Calculated properties

We ran r2SCAN+rVV10 on MgCdZn2Se4 in I-42m and found that its net magnetic moment μ is 0.00 μB per atom.

We ran DFT-r2SCAN on Na4CaOs3O12 in P-6 and found that its net magnetic moment μ is 0.00 μB per atom.

When Sc₂LiTe₄ in R-3m, #166 is calculated with r2SCAN+rVV10, the net magnetic moment μ is 0.00 μB per atom.

When Nb₄Sr₁₃O₂₃ in C2, #5 is calculated with DFT-r2SCAN, the net magnetic moment μ is 0.00 μB per atom.

We ran DFT-r2SCAN on NdLaO₃ in R3c, #161 (remark: 4f moments left out) and found that its net magnetic moment μ is 0.00 μB per atom.

We ran DFT-r2SCAN on WRaS₄ in I4₁/acd, #142 and found that its net magnetic moment μ is 0.00 μB per atom.

We ran DFT-r2SCAN on W₄Ta₃N₉ in P-31m, #162 and found that its net magnetic moment μ is 0.00 μB per atom.

We ran DFT-r2SCAN on Al₂GeO₅ in Pnnm, #58 and found that its net magnetic moment μ is 0.00 μB per atom.

When PdIn₇V₇O₃₂S in P1, #1 is calculated with DFT-PBEsol, the net magnetic moment μ is 0.00 μB per atom.

We ran DFT-r2SCAN on LiGdMg10Se12 in P3m1 (remark: the magnetic order is undecided) and found that its net magnetic moment μ is 0.12 μB per atom.

We ran DFT-r2SCAN on Ir₈CuO₁₈ in P2/m, #10 (remark: the magnetic order is undecided) and found that its net magnetic moment μ is 0.00 μB per atom.

When La2Ce4O11 in P21/c is calculated with DFT-r2SCAN, the net magnetic moment μ is 0.00 μB per atom.

We ran r2SCAN+rVV10 on Bi₃SnTi₆Cs in C2/m, #12 and found that its net magnetic moment μ is 0.00 μB per atom.

We ran DFT-r2SCAN on Nb₃YO₆ in Cmc2₁, #36 and found that its net magnetic moment μ is 0.00 μB per atom.

We ran r2SCAN+rVV10 on Mg₂₀Sb₁₃ in R-3m, #166 and found that its net magnetic moment μ is 0.00 μB per atom.

We ran DFT-r2SCAN on Ga₂Hf in I4₁/amd, #141 and found that its net magnetic moment μ is 0.00 μB per atom.

When TmHO in Pnma is calculated with rev-vdW-DF2 (remark: 4f moments left out), the net magnetic moment μ is 0.00 μB per atom.

We ran DFT-r2SCAN on IrZr₂₄O₄₇ in P1, #1 and found that its net magnetic moment μ is 0.01 μB per atom.

We ran DFT-r2SCAN on Lu₂Se₃ in Ia-3, #206 and found that its net magnetic moment μ is 0.00 μB per atom.

When HgAg₂GeS₄ in Pc, #7 is calculated with DFT-r2SCAN, the net magnetic moment μ is 0.00 μB per atom.

When MoTaZr₆Pb₈O₂₄ in R3, #146 is calculated with DFT-r2SCAN (remark: the magnetic order is undecided), the net magnetic moment μ is 0.07 μB per atom.

We ran DFT-r2SCAN on Al₃₀MnSiO₄₈ in P1, #1 (remark: the magnetic order is undecided) and found that its net magnetic moment μ is 0.06 μB per atom.

We ran DFT-HSE06 on Hf₅Mg₂O₁₂ in P-1, #2 and found that its net magnetic moment μ is 0.00 μB per atom.

We ran r2SCANh on SnGa₇Mg₁₆Ag₈PS₃₁ in Cm, #8 and found that its net magnetic moment μ is 0.00 μB per atom.

When Nd8SiO4(AsO4)7 in I222 is calculated with DFT-r2SCAN (remark: 4f moments left out; the magnetic order is undecided), the net magnetic moment μ is 0.02 μB per atom.

When Co3Pd in R-3m is calculated with DFT-r2SCAN, the net magnetic moment μ is 1.48 μB per atom.

We ran DFT-PBEsol on Ga₅InSb₂₉ in P3m1, #156 and found that its net magnetic moment μ is 0.00 μB per atom.

We ran DFT-r2SCAN on Os₄SeS₇ in R3, #146 and found that its net magnetic moment μ is 0.00 μB per atom.

When double perovskite TaDyBa₂O₆ in I4/m, #87 is calculated with DFT-r2SCAN (remark: 4f moments left out), the net magnetic moment μ is 0.00 μB per atom.

We ran DFT-r2SCAN on AgGeSiP₃ in Cm, #8 and found that its net magnetic moment μ is 0.00 μB per atom.

We ran r2SCAN+rVV10 on MgK₂GeTe₄ in I-42m, #121 and found that its net magnetic moment μ is 0.00 μB per atom.

We ran DFT-r2SCAN on Cu₁₆Se₃S₅ in P1, #1 and found that its net magnetic moment μ is 0.00 μB per atom.